First-principles data

Crystal, Symmetry, Case, Theory, Photon energy of the first bright exciton (counted from HSE06's gap) [eV]
RbKGe2Cl6, Pc, gap: HSE06, "the Bethe-Salpeter equation (on r2SCAN's bands, from HSE06's gap)", 2.96
TlSrI3, Pnma, gap: HSE06, "the Bethe-Salpeter equation (on r2SCAN's bands, from HSE06's gap)", 3.79